initially bare Si(100), with buckled dimers (p(2×2)), after adding 13.5 F per nm², one impact of a neutral 50 eV Ar atom, incident at 55° from the normal, on a line that passes 1.98 Å from F 1.0 Å above the top and 0.81 Å from F 0.9 Å above the top, slab at 0 K, depths below the host's highest atom, negative above it by r2SCAN molecular dynamics (remark: one trajectory, not a mean) -> nearest-neighbor distance d_NN of the projectile at 26.2 fs 1.76 Å, nearest-neighbor distance d_NN of the projectile at 30.9 fs 1.46 Å, nearest-neighbor distance d_NN of the projectile at 44.8 fs 1.72 Å, nearest-neighbor distance d_NN of the projectile at 72.6 fs 2.72 Å, nearest-neighbor distance d_NN of the projectile at 92.5 fs 2.55 Å, nearest-neighbor distance d_NN of the projectile at 122.6 fs 3.39 Å